amorphous InGaZnO4 of low density (5.53 g/cm³), Ga atom (bonded to 5 O; 2.62 Å from the defect) at interstitial H (charge -1; as H on metal; nearest metals Ga at 1.6 Å, Zn at 2.0 Å, Ga at 2.6 Å, Zn at 3.1 Å and In at 3.2 Å) | DFT (r2SCAN) (remark: not checked against measurements; a learned potential made the glass; usually not the lowest form at this charge; without the cell's charged background, about 0.2 eV higher per unit of positive charge; with the core hole its sign may differ) | initial-state Ga 1s binding-energy shift (relative to its element's mean in the defect-free film): 0.07 eV | initial-state Ga 1s binding-energy shift (relative to the same atom without the defect): -0.01 eV